Computed values

Q: What does r2SCAN+rVV10 give for a surface Co atom (bonded to 9 Co, and to Mo of the adsorbate; 0.1 Å below the adsorbate-free surface's top heavy atom) beside the adsorbed product of the step MoO2Cl* → MoO2* + Cl* (earlier: MoO2Cl2 dissociates at its bond to Cl) on bare Co(0001) (coverage 1.19 per nm²) (remark: the product may have lower forms)?
A: The shortest bond length Co-Co is 2.34 Å, the longest bond length Co-Co is 2.64 Å and the bond length Co-Mo (to the adsorbate) is 2.34 Å.